Computed values

α-cristobalite SiO2(101) with 4.9 single silanols per nm², band of the skeletal bend at Zr bonded to three Cl and two O (mixed with the torsion of OH bonded to Si; Hf-O stretch of OH bonded to Hf and Zr; one mode per cell) at the reacting site after the step Hf-O-H* + ZrCl4 → Hf-O-ZrCl3* + HCl (earlier: HfCl4 binds at O-H and loses Cl as HCl, then H2O replaces the grafted group's Cl with OH, releasing HCl (three times)), 1.6 nm² cell by r²SCAN+rVV10 (remark: the product may have lower forms) -> weight of the assigned motion in the band 27 %